Calculated properties

[transition-state theory on ωB97M-V//r2SCAN+rVV10] amorphous HfO2 film surface with an areal OH density of 6.7/nm², reaction O-H* + LaCp3 → O-La(C5H5)2* + CpH (LaCp3 = tris(cyclopentadienyl)lanthanum) at a full inhibitor layer of butanethiol (bound by BuSH + OH* → C4H9S* + H2O; 3.3 per nm²), less one molecule per cell,, 1.19 nm² cell, gas at 10 Pa (remark: not checked against measurements; one patch of a glass that a learned potential made; with estimated vibrations): log10(r_net / s⁻¹) per site at 150 °C, competing reactions neglected = 1.1, log10(r_net / s⁻¹) per site at 250 °C, competing reactions neglected = 3.4, log10(r_net / s⁻¹) per site at 350 °C, competing reactions neglected = 3.2